Simulation summary

Task: estimate the r²SCAN result for Cd3SeTe2 (Cm).
Answer: lattice constant a 15.04 Å, lattice constant b 4.546 Å and lattice constant c 12.78 Å